compound, symmetry, functional, result
RbTlSr2I6, "R3, #146", r2SCAN+rVV10, mean net atomic charge of Rb from Bader analysis 0.84 e; mean net atomic charge of Tl from Bader analysis 0.63 e; mean net atomic charge of Sr from Bader analysis 1.55 e; mean net atomic charge of I from Bader analysis -0.76 e
Li3Mg2TaO6, "C2/m, #12", DFT (r2SCAN), energy above hull (E_hull) 16 meV atom⁻¹; crystal binding energy relative to isolated atoms 5.54 eV atom⁻¹; mass density 5.11 g/cm3; formation energy with SOC -2.781 eV atom⁻¹